{"compound": "adsorbed layer of N(CH3)3 on Al-terminated Ni2Al3(10-11)", "system": "surface cell area 1.21 nm²", "method": "optB88-vdW//rev-vdW-DF2", "remark": "not checked against measurements", "coverage-averaged adsorption energy at 0.8/nm², per adsorbate, negative when stable [eV]": -1.15, "coverage-averaged adsorption energy at 1.7/nm², per adsorbate, negative when stable [eV]": -1.09, "coverage-averaged adsorption energy at 2.5/nm², per adsorbate, negative when stable [eV]": -1.05}
{"compound": "interstitial H in non-crystalline Ga-Zn oxide of metal ratio Ga:Zn = 5:1", "method": "DFT (r2SCAN)", "remark": "a learned potential made the glass; not checked against measurements", "standard deviation over sites of the lowest single-hop barrier for proton transfer to another O, charge +1 [eV]": 0.20, "σ of the lowest single-hop Em over sites (H transfer from metal to metal, charge -1) [eV]": 0.33, "standard deviation over sites of the lowest single-hop barrier, charge -1, from H on metal to a hydroxyl [eV]": 0.33}
{"compound": "atomic Cl adsorbed on Si-terminated tetragonal MoSi2(112)", "method": "optB88-vdW//rev-vdW-DF2", "remark": "the same calculation in rev-vdW-DF2 missed its lab check", "chemisorption or physisorption energy (negative if bound) [eV]": -3.77, "reaction energy of formation from gaseous HCl and gaseous H2 [eV]": -1.56}
{"compound": "gaseous PdI2", "method": "PBE0-D3(BJ)", "molecular dipole [D]": 2.26, "HOMO energy level [eV]": -7.06, "calculated E_gap (HOMO-LUMO) [eV]": 2.73, "zero-point correction [kJ mol⁻¹]": 3.2, "standard molar entropy S°_m(298 K) [J/(mol K)]": 334, "harmonic vibrational frequency of the most intense IR band [1/cm]": 227}